Computed values

Crystal	Space group	System	Theory	Remark	γ_surf [J m⁻²]
Sc2S3	C2/m	(010) surface, 5.5 Å film	vdW-DF-cx	doubtful: it includes the strain energy of another functional's geometry	0.8